DFT results

When TaSr3P3O (Pnma) is calculated with r2SCAN+rVV10, the isochoric specific heat at 298 K is 0.323 J/(g K).
When BaSn2O2(OH)2 (P21/m) is calculated with r2SCAN+rVV10, the isochoric specific heat at 298 K is 0.367 J/(g K).
When GaAl7N8 (Cm) is calculated with r2SCAN meta-GGA, the isochoric specific heat at 298 K is 0.656 J/(g K).
When Ba3Si6O12N2 (P-3) is calculated with r2SCAN meta-GGA, the isochoric specific heat at 298 K is 0.469 J/(g K).
When K4ZnP2 (R-3m) is calculated with r2SCAN+rVV10, the isochoric specific heat at 298 K is 0.587 J/(g K).
We ran r2SCAN+rVV10 on Ba3OSe2 (C2/c) and found that its isochoric specific heat at 298 K is 0.244 J/(g K).
When Li8PuO6 (R-3) is calculated with r2SCAN meta-GGA, the isochoric specific heat at 298 K is 0.704 J/(g K).
We ran r2SCAN meta-GGA on Pr4O4Se3 (Amm2) and found that its isochoric specific heat at 298 K is 0.280 J/(g K).